Computed values

ordered Hf0.5Ti0.5O2 [P2/c, no. 13] by GGA-PBE => separation of the closest pair of atoms 1.929 Å
BaNCSCl [P2_1/m, no. 11] by GGA-PBEsol => separation of the closest pair of atoms 1.188 Å